Calculations on Li_i in monoclinic arsenic triselenide (P21/c, no. 14) (using elemental reference phases for the atomic chemical potentials) with rev-vdW-DF2 with HSE06 band edges (remark: a lower state may be missing; not checked against measurements) yield an E_form (EF at midgap) of -1.69 eV and a stable charge state q at midgap EF of 1 e.
Calculations on an In atom (neighbours O at 2.09, 2.09, 2.25 and 2.34 Å; H at 1.74 Å; nearest metal Zn at 3.03 Å; 1.74 Å from the defect) at two interstitial H from a split H2 (charge 0; as one H on metal and a hydroxyl; the metals nearest to either H are In at 1.7 Å, Zn at 2.4 Å, Zn at 2.4 Å, In at 2.8 Å and Zn at 3.4 Å) in low-density amorphous InGaZnO4 (4.75 g/cm³) with r2SCAN (remark: not checked against measurements; a learned potential made the glass; the structure isn't a minimum in HSE06; with the core hole its sign may differ) yield an In 1s XPS binding energy shift (initial-state approximation) referenced to the mean of all In sites in the defect-free film of 0.02 eV and an initial-state ΔBE(In 1s) vs. the same atom without the defect of -0.04 eV.
Calculations on a nearest-neighbor H_i–Ge_Si pair in beta-silicon nitride (total magnetic moment 1 μB for q = -2 and 0 μB for q = -3, metastable configuration at q = -2) with HISS (remark: it has rearranged away from the named sites; one charge is never the lowest (negative U); the pair isn't bound at some charges) yield a generalized coordinate change ΔQ, charge states -2/-3 of 3.64 amu^½ Å and a maximum atomic displacement between charge states -2 and -3 of 0.55 Å.
With HSE06 on r²SCAN geometries, we obtain for a Ga atom (bonded to 4 O; 3.59 Å from the defect) at interstitial H (charge -1; as H on metal; nearest metals Ga at 1.5 Å, Ga at 2.6 Å, Ga at 2.6 Å, In at 2.9 Å and Zn at 3.2 Å) in amorphous 1:4:1 indium-gallium-zinc oxide (remark: such values missed their lab check; a learned potential made the glass; usually not the lowest form at this charge; includes a lasting rearrangement of the glass) a ⁷¹Ga QCC (C_Q) of 16.8 MHz.